formula	case	theory	remark	intrinsic activation energy of the surface step, from the adsorbed reactant [eV]	Ea of the reverse step, with the products adsorbed apart as the reference [eV]
the reaction OH* → H* + O* on Ru(10-15) precovered with 8.9 O per nm²	1.35 nm² cell	optB88-vdW//rev-vdW-DF2	the same calculation in rev-vdW-DF2 missed its lab check on clean surfaces' barriers; the layer rearranges into a higher form than its reference, and a lower one may exist; the barrier may be too high, as the path starts above the reactants' lowest state; the search may have missed a lower arrangement of the layer	1.33	0.55